Computed values

Task: estimate the DFT-PBEsol result for tetragonal Cr1 Hf3 N4 (P4/mmm, no. 123).
Answer: magnetization M 0.3 μ_B/atom

Q: What does DFT-PBE give for a (100)-cut slab of Nb1 O4 Ti1 (t_film ≈ 10 Å, surface ∥ parent {110}_tet, Se replacing the outermost O)?
A: The magnetization M is 0.1 μ_B/atom.